## the gas-phase dissociation TiHCl⁺ → TiCl⁺ + H
ωB97M-V//ωB97X-D3(BJ) results
remark: not checked against measurements
D(0 K): 1.95 eV

## Cl atom loss from gas-phase MoO2ClI⁻ to give MoO2I⁻
ωB97M-V//ωB97X-D3(BJ) results
remark: not checked against measurements
D(0 K): 4.25 eV

## gas-phase dissociation SiMe2(SiMe3)⁺ → SiMe(SiMe3)⁺ + CH3
ωB97M-V//ωB97X-D3(BJ) results
remark: not checked against measurements
D(0 K): 3.88 eV

## gas-phase dissociation Ni(CO)3(PMe3)⁺ → Ni(CO)3 + PMe3⁺
ωB97M-V//ωB97X-D3(BJ) results
remark: not checked against measurements; the double hybrid and the other functionals disagree
D(0 K): 2.28 eV

## gas-phase dissociation GaEt3⁺ → GaEt2 + C2H5⁺
ωB97M-V//ωB97X-D3(BJ) results
remark: not checked against measurements
D(0 K): 3.04 eV

## the gas-phase dissociation C2F3Br⁺ → CF2CBr⁺ + F, parent molecule: bromotrifluoroethylene
ωB97M-V//ωB97X-D3(BJ) results
remark: not checked against measurements; a ground state's spin is unsure
D(0 K): 4.80 eV

## the gas-phase dissociation GaCl2(dmp)⁻ (rearranged) → GaCl(dmp) + Cl⁻, dmp: 3-dimethylaminopropyl
ωB97M-V//ωB97X-D3(BJ) results
remark: not checked against measurements
D(0 K): 1.23 eV

## gas-phase dissociation Rh(iPr-amd)(CO)⁺ → Rh(CO)⁺ + iPr-amd, iPr-amd: N,N'-diisopropylacetamidinato
ωB97M-V//ωB97X-D3(BJ) results
remark: not checked against measurements
D(0 K): 4.13 eV